Simulation summary

compound & symmetry & case & theory & remark & theoretical energy gap [eV] \\
\hline
orthorhombic CaCoOS & Cmc21 & +4.5% shear strain between [010] and [100] & HISS & - & 4.05 \\
monoclinic Rb2PdAsP & P21/m & - & DSH & doubtful: the k-points may have missed a band edge, or a crossing of bands & 2.09 \\
tetragonal InAl2P3 & I-4m2 & - & DSH & - & 2.36 \\
trigonal GaAl5SbAs5 & P3m1 & -1.5% biaxial strain in the (0001) plane & evGW0@r²SCAN & - & 1.30 \\
orthorhombic Ta7Mo & Cmmm & -2.4% biaxial strain in the (010) plane & HSE & - & 0.00 \\
orthorhombic La2PdCu & Amm2 & - & rev-vdW-DF2 & - & 0.00 \\
trigonal Y3Sb2Te & P-3m1 & - & HSE12 & - & 0.00 \\
trigonal MgBeZnSe3 & P3m1 & +2.4% shear strain between [1-100] and [0001] & HSE & - & 3.20 \\
orthorhombic Cu2SiSeTe2 & Cmc21 & - & HISS & - & 1.28 \\
rhombohedral Ga3AlBP5 & R3m & -2.25% uniaxial strain along [11-20], other dimensions held & GGA-PBEsol & - & 0.68 \\
hexagonal TiCu2 & P6/mmm & - & HSE & - & 0.00 \\
rhombohedral Al3B2P3Sb2 & R3m & - & BLYP & - & 0.00 \\